Simulation summary

Mg5Au4Ge (space group P4/mmm) / PBEsol / volume per atom: 17.6 Å³/atom